Simulation summary

formula; space group; method; remark; excess enthalpy over a mechanical mixture of I-4 Cd4AsSe2I and I-4 Mg4AsSe2I [meV atom⁻¹]
MgCd3AsSe2I; P1; LDA; doubtful: it includes the strain energy of another functional's geometry; -0.054